DFT results

* gas-phase reaction YCp3(NHMe2) → YCp3 + HNMe2: PBE0-D3(BJ) (remark: not checked against measurements) bond dissociation enthalpy at 298 K 69.9 kJ/mol, reaction entropy change at 298 K, 1 bar 167 J/(mol K)